DFT results

tetragonal IrFe2W in P4/mmm, no. 123 was studied in r2SCAN, where its Fermi-level DOS projected onto W 5d orbitals (per eV per W atom) equals 0.45, its Fermi-level DOS projected onto Fe 3d orbitals (per eV per Fe atom) equals 0.66 and its Fermi-level DOS projected onto Ir 5d orbitals (per eV per Ir atom) equals 0.29.
triclinic GaZn2F8 in P-1, no. 2 was studied in r²SCAN+rVV10, where its Fermi-level DOS projected onto Zn 3d orbitals (per eV per Zn atom) equals 0.68, its Fermi-level DOS projected onto Ga 4s orbitals (per eV per Ga atom) equals 0.003, its Fermi-level DOS projected onto Ga 4p orbitals (per eV per Ga atom) equals 0.004 and its Fermi-level DOS projected onto F 2p orbitals (per eV per F atom) equals 0.39.
Within r2SCAN, tetragonal Mg2YLa in P4/mmm, no. 123 is found to have a Fermi-level DOS projected onto La 5d orbitals (per eV per La atom) of 1.70, a Fermi-level DOS projected onto La 4f orbitals (per eV per La atom) of 0.15 and a Fermi-level DOS projected onto Y 4d orbitals (per eV per Y atom) of 1.47.
tetragonal AlPd2Hf2 in P4/mbm, no. 127 was studied in r2SCAN, where its Fermi-level DOS projected onto Hf 5d orbitals (per eV per Hf atom) equals 0.75, its Fermi-level DOS projected onto Pd 4d orbitals (per eV per Pd atom) equals 0.14 and its Fermi-level DOS projected onto Al 3p orbitals (per eV per Al atom) equals 0.33.
Within r2SCAN, monoclinic SnRh4Ge3 in Pm, no. 6 is found to have a Fermi-level DOS projected onto Rh 4d orbitals (per eV per Rh atom) of 0.51, a Fermi-level DOS projected onto Sn 5s orbitals (per eV per Sn atom) of 0.068, a Fermi-level DOS projected onto Sn 5p orbitals (per eV per Sn atom) of 0.36, a Fermi-level DOS projected onto Ge 4s orbitals (per eV per Ge atom) of 0.059 and a Fermi-level DOS projected onto Ge 4p orbitals (per eV per Ge atom) of 0.34.
Within r2SCAN, hexagonal Mo2GeB in P63/mmc, no. 194 is found to have a Fermi-level DOS projected onto Mo 4d orbitals (per eV per Mo atom) of 0.65, a Fermi-level DOS projected onto Ge 4s orbitals (per eV per Ge atom) of 0.057, a Fermi-level DOS projected onto Ge 4p orbitals (per eV per Ge atom) of 0.20 and a Fermi-level DOS projected onto B 2p orbitals (per eV per B atom) of 0.11.
monoclinic Pt4TiHf3 in Pm, no. 6 was studied in r2SCAN, where its Fermi-level DOS projected onto Hf 5d orbitals (per eV per Hf atom) equals 0.68, its Fermi-level DOS projected onto Ti 3d orbitals (per eV per Ti atom) equals 1.10 and its Fermi-level DOS projected onto Pt 5d orbitals (per eV per Pt atom) equals 0.11.
monoclinic CuCa3Si3 in C2/m, no. 12 was studied in r2SCAN, where its Fermi-level DOS projected onto Ca 3d orbitals (per eV per Ca atom) equals 0.19, its Fermi-level DOS projected onto Cu 3d orbitals (per eV per Cu atom) equals 0.10 and its Fermi-level DOS projected onto Si 3p orbitals (per eV per Si atom) equals 0.27.
Within r²SCAN+rVV10, trigonal PdAg2Cs3Br9 in P-3m1, no. 164 is found to have a Fermi-level DOS projected onto Ag 4d orbitals (per eV per Ag atom) of 0.30, a Fermi-level DOS projected onto Pd 4d orbitals (per eV per Pd atom) of 0.50 and a Fermi-level DOS projected onto Br 4p orbitals (per eV per Br atom) of 0.25.
Within r2SCAN, tetragonal Sn4Au3PdBa2 in P-4m2, no. 115 is found to have a Fermi-level DOS projected onto Ba 5d orbitals (per eV per Ba atom) of 0.52, a Fermi-level DOS projected onto Pd 4d orbitals (per eV per Pd atom) of 0.31, a Fermi-level DOS projected onto Au 5d orbitals (per eV per Au atom) of 0.11, a Fermi-level DOS projected onto Sn 5s orbitals (per eV per Sn atom) of 0.080 and a Fermi-level DOS projected onto Sn 5p orbitals (per eV per Sn atom) of 0.55.
Within r2SCAN, orthorhombic Ru2VP in Cmcm, no. 63 is found to have a Fermi-level DOS projected onto V 3d orbitals (per eV per V atom) of 0.79, a Fermi-level DOS projected onto Ru 4d orbitals (per eV per Ru atom) of 0.65 and a Fermi-level DOS projected onto P 3p orbitals (per eV per P atom) of 0.11.
Within r2SCAN, orthorhombic RhPd2S2 in Ibam, no. 72 is found to have a Fermi-level DOS projected onto Pd 4d orbitals (per eV per Pd atom) of 0.40, a Fermi-level DOS projected onto Rh 4d orbitals (per eV per Rh atom) of 0.54 and a Fermi-level DOS projected onto S 3p orbitals (per eV per S atom) of 0.32.
Ho5Ni2Sb in I4/mcm was studied in r2SCAN, where its Fermi-level DOS projected onto Ho 5d orbitals (per eV per Ho atom) equals 0.85, its Fermi-level DOS projected onto Ni 3d orbitals (per eV per Ni atom) equals 0.34, its Fermi-level DOS projected onto Sb 5s orbitals (per eV per Sb atom) equals 0.025 and its Fermi-level DOS projected onto Sb 5p orbitals (per eV per Sb atom) equals 0.13.
Cu2PtGa in Pmmn was studied in r2SCAN, where its Fermi-level DOS projected onto Cu 3d orbitals (per eV per Cu atom) equals 0.10, its Fermi-level DOS projected onto Pt 5d orbitals (per eV per Pt atom) equals 0.25, its Fermi-level DOS projected onto Ga 4s orbitals (per eV per Ga atom) equals 0.077 and its Fermi-level DOS projected onto Ga 4p orbitals (per eV per Ga atom) equals 0.34.
tetragonal CuHfY in I4/mmm, no. 139 was studied in r2SCAN, where its Fermi-level DOS projected onto Y 4d orbitals (per eV per Y atom) equals 0.41, its Fermi-level DOS projected onto Hf 5d orbitals (per eV per Hf atom) equals 0.39 and its Fermi-level DOS projected onto Cu 3d orbitals (per eV per Cu atom) equals 0.059.
Within r2SCAN, monoclinic Nb3TaSe2 in C2/m, no. 12 is found to have a Fermi-level DOS projected onto Ta 5d orbitals (per eV per Ta atom) of 0.47, a Fermi-level DOS projected onto Nb 4d orbitals (per eV per Nb atom) of 0.72 and a Fermi-level DOS projected onto Se 4p orbitals (per eV per Se atom) of 0.11.